Calculations on MnIr<sub>2</sub>Ga<sub>4</sub> (C2/m) with PBEsol yield an electronic density of states near the Fermi level (within about 0.4 eV) of 0.354 states/eV per atom, an electron spin polarization in an energy window around E<sub>F</sub> of -21.06 % and a highest spin moment of any atom of 3.175 μ_B.

Calculations on the (100) BaGa<sub>4</sub> surface (I4/mmm) (9.1 Å film) with r2SCAN+SOC yield a vacuum work function of 3.6 eV.

Calculations on Ta<sub>2</sub>Co<sub>3</sub>Sn (P6<sub>3</sub>/mmc) with PET-OMat-S (machine-learned potential) yield a C44 of 56.19 GPa, a Poisson's ratio (Voigt–Reuss–Hill average) of 0.327, a polycrystalline longitudinal sound velocity of 4.841 km s⁻¹, a transverse wave speed c<sub>T</sub> in a polycrystalline solid of 2.454 km s⁻¹ and a Θ<sub>D</sub> (elastic) of 336.9 K.

With PBEsol, we obtain for MgCdSeTe (R3m) a min. optical phonon freq. at Γ (imag. as negative) of 38.32 cm-1.

Calculations on HfZr<sub>5</sub>Al<sub>2</sub>N<sub>2</sub> (Amm2) with AM05 yield an electronic density of states near the Fermi level (within about 0.4 eV) of 0.601 states/eV per atom.

With HISS, we obtain for the (110) Sc<sub>3</sub>AgIn<sub>2</sub> surface (P4/mmm) (9.5 Å film) (remark: doubtful) an electronic density of states near the Fermi level (within about 0.2 eV) of 0.631 states/eV per atom.

Calculations on a neutral rhodium antisite on the cobalt site in RhCo<sub>2</sub> (Fd-3m) (24-atom cell, Co-rich) with r2SCAN yield a ΔE<sub>f</sub> of 0.9 eV.

With mBEEF, we obtain for a neutral nitrogen vacancy in RbC<sub>2</sub>N<sub>2</sub>I<sub>3</sub> (Pmmn) (32-atom cell, from the pure elements) (remark: doubtful: it includes the strain energy of another functional's geometry) a ΔE<sub>f</sub> of 3.9 eV.

With HSE06, we obtain for a neutral tellurium vacancy in a sheet of LaTe<sub>2</sub>S (32-atom cell, from the pure elements) (remark: doubtful: it includes the strain energy of another functional's geometry) a ΔE<sub>f</sub> of 0.6 eV.

Calculations on Ag<sub>6</sub>SiSO<sub>8</sub> (I4<sub>1</sub>/amd) with HSE06 yield a calculated maximum gap around the Fermi energy of 1.086 eV and a calculated HOMO-LUMO gap of 0.922 eV.

With MACE-MPA-0 (machine-learned potential), we obtain for the (10-10) Sr<sub>2</sub>Zn<sub>6</sub>Ga<sub>3</sub> surface (P-62m) (6.7 Å film) a surface energy per unit area of 0.6 J m-2.

With PBEsol, we obtain for Ba2SrZn2Ga2 (R-3m) an electronic density of states near the Fermi level (within about 0.2 eV) of 0.871 states/eV per atom, a shear modulus (VRH average) of 9.02 GPa, a Young's modulus E in the Hill approximation of 23.18 GPa, a C11 of 47.57 GPa, a C12 of 6.15 GPa and a C13 of 12.78 GPa.

With HISS, we obtain for the (100) surface of Hf2AlSi2 (Immm) (3.8 Å film) (remark: doubtful: it includes the strain energy of another functional's geometry) a surface energy per unit area of 1.9 J m-2.

With r2SCAN+D3(BJ), we obtain for Zn4SSeTe2 (R3m, #160) a calculated maximum gap around the Fermi energy of 0.926 eV and a calculated HOMO-LUMO gap of 0.926 eV.

Calculations on the (100) In<sub>4</sub>AlAs<sub>5</sub> surface (I-4) (14.2 Å film) with N12-SX yield an E<sub>vac</sub> − E<sub>VBM</sub> of 4.8 eV.

Calculations on the (100) Hf<sub>3</sub>CoGe<sub>2</sub> surface (Pnma) (5.3 Å film) with PET-OMat-S (machine-learned potential) yield a surface energy per unit area of 1.7 J m-2.

With PET-OMat-S (machine-learned potential), we obtain for FeRu<sub>3</sub>Co<sub>2</sub>Ni<sub>2</sub> (Fmm2) a transverse wave speed c<sub>T</sub> in a polycrystalline solid of 3.192 km s⁻¹ and a Θ<sub>D</sub> (elastic) of 460.4 K.

Calculations on Mg substituting for Ti (11-fold site) in Ti6GeSi2 (P31m) (1 in 18) with HSE06 yield an electronic density of states near the Fermi level (within about 0.4 eV) of 0.451 states/eV per atom.

Calculations on a neutral nitrogen vacancy (site 4 of 4) in Hf<sub>4</sub>NbCN<sub>4</sub> (Cm) (30-atom cell, from the pure elements) with optB88-vdW (remark: doubtful: it includes the strain energy of another functional's geometry) yield a ΔE<sub>f</sub> of 4.1 eV.

Calculations on a two-dimensional crystal of HfTeHI (R3m) (1 layer) with rVV10 (remark: doubtful) yield an E<sub>vac</sub> − E<sub>VBM</sub> of 4.5 eV.

Calculations on a neutral Zn vacancy (8-fold site) in Y3Zn9Al2 (C2/m) (28-atom cell) with PBEsol yield an electronic density of states near the Fermi level (within about 0.4 eV) of 0.516 states/eV per atom.

With r2SCAN, we obtain for SrAsP2 (Cm) a density of 3.981 g/cc, an average distance from each atom to its closest neighbor of 2.452 Å, a lattice parameter along the a axis of 9.344 Å, a unit-cell edge length b of 7.485 Å, a lattice constant c of 5.824 Å and a conventional unit-cell parameter β of 113.1 deg.

Calculations on Co5Pd (P4/mmm) with PBEsol (remark: without LO-TO splitting) yield a top zone-centre optical mode of 263 cm-1.

Calculations on phosphorus substituting for nitrogen in Cr<sub>3</sub>CN (Cmcm) (1 in 6) with PBEsol yield a substitution energy E<sub>sub</sub> of 3.0 eV.